First-principles data

DFT (PBEsol) predicts that Ra3Sr3S2O4 (P-1) has a formation energy of -2.29 eV/atom.

HSE06 hybrid DFT gives In4GeSb2Te (I-42m) a computed band gap of 0.32 eV.

DFT (PBEsol) predicts that CsKWO2F4 (Cm) (-1.5% (001) biaxial strain) has a computed band gap of 2.76 eV.

PET-OMat-S+D3(BJ) (machine-learned potential) predicts that K2ThBr6 (P-31m) (+2% uniaxial strain along [11-20]) (remark: without LO-TO splitting) has a highest zone-center phonon of 175 cm-1.